Calculated properties

InS in #58 / HSE06 with spin-orbit coupling where it matters, averaged at 300 K, over all directions / average hole effective mass (HSE06): 0.75 m_e
CdBeTe$_2$ in #33, carriers: holes / HSE06 with spin-orbit coupling where it matters, averaged at 300 K, over all directions / average hole effective mass (HSE06): 0.47 m_e
HgAl$_2$Te$_4$ in #121, carriers: holes / HSE06 with spin-orbit coupling where it matters, averaged at 300 K, over all directions / average hole effective mass (HSE06): 0.45 m_e
In$_2$AlP$_3$ in #44 / HSE06 with spin-orbit coupling where it matters, averaged at 300 K, over all directions / average hole effective mass (HSE06): 0.46 m_e